First-principles data

compound  symmetry  system  theory  ΔE_H* (anion site) [eV]
NdCuO3 (100)  Pnma  on: anion  r2SCAN  -2.11
GaVO4 (gallium orthovanadate)  Cmcm  (010) slab, on: anion  r2SCAN+U  0.04
Y2NiMnO6  P21/c  (010) surface, on: anion  r2SCAN+U  -1.86
GdRuO4 (010)  C2/c  -  r2SCAN  -1.15
Ba2NdBiO6 (001)  P21/c  on: anion  r2SCAN  -1.45
CoVO4 (011)  Cmcm  on: anion  r2SCAN+U  -1.93
Ba7Ir2O13 (001)  P-1  on: anion  r2SCAN  -1.66
Ca2FeAlO5  P21/m  (001) surface, on: anion  r2SCAN+U  -1.80
LiCa3CoO6 (11-20)  R-3c  on: anion  r2SCAN  -2.03
Pb3HfO8  P2/c  (010) surface, on: anion  r2SCAN  -2.02
Ga2Mo3O12  P21/c  (001) surface, on: anion  r2SCAN+U  0.22
CaRu2O6 (10-11)  P-31m  -  r2SCAN  -1.01
MgFe5O9 (100)  P21/c  on: anion, u: Fe 4  r2SCAN+U with 4 eV on Fe  -2.64
Ba2PbTiO6 (211)  Fm-3m  on: anion  r2SCAN  -1.17
α-magnesium pyrovanadate (010)  -  -  r2SCAN  -0.16
NaCa3CoO6 (11-20)  R-3c  on: anion  r2SCAN  -2.08